Computed values

According to r²SCAN+rVV10, ErH2Cl (P-3m1) has a mean atoms-in-molecules (AIM) basin volume for Er of 13.5 Å^3, a mean atoms-in-molecules (AIM) basin volume for H of 7.1 Å^3 and a mean atoms-in-molecules (AIM) basin volume for Cl of 27.6 Å^3.
According to r²SCAN+rVV10, C13H12N2O2 (P-1) has a mean atoms-in-molecules (AIM) basin volume for C of 8.6 Å^3, a mean atoms-in-molecules (AIM) basin volume for H of 6.5 Å^3, a mean atoms-in-molecules (AIM) basin volume for O of 13.4 Å^3 and a mean atoms-in-molecules (AIM) basin volume for N of 22.2 Å^3.
According to r2SCAN, Mg3Rh4Ga (P4/mmm) has a mean atoms-in-molecules (AIM) basin volume for Mg of 5.0 Å^3, a mean atoms-in-molecules (AIM) basin volume for Rh of 21.8 Å^3 and a mean atoms-in-molecules (AIM) basin volume for Ga of 12.2 Å^3.
According to r²SCAN+rVV10, GdBrF2 (R-3m) has a mean atoms-in-molecules (AIM) basin volume for Gd of 14.2 Å^3, a mean atoms-in-molecules (AIM) basin volume for Br of 35.6 Å^3 and a mean atoms-in-molecules (AIM) basin volume for F of 11.1 Å^3.